DFT results

tetragonal PtBaGe3 [I4mm, No. 107] by DFT (r2SCAN) → per-axis rms displacement of Ba atoms from equilibrium at 298 K 0.085 Å, per-axis rms displacement of Pt atoms from equilibrium at 298 K 0.076 Å, per-axis rms displacement of Ge atoms from equilibrium at 298 K 0.087 Å